Calculated properties

- amorphous Al2O3 with 7.2 OH per nm², reaction APTES → C9H22NO3Si* + H* (by N-H scission; APTES = (3-aminopropyl)triethoxysilane), 1.11 nm² cell: r²SCAN+rVV10 (remark: crowded by its periodic images; one patch of a glass that a learned potential made; the slab has a lower form) net Bader charge of the reacting Al atom at the TS 2.58 e, net Bader charge of the reacting O atom at the TS -1.56 e, net Bader charge of the reacting N atom at the TS -1.44 e, net Bader charge of the reacting H atom at the TS 0.62 e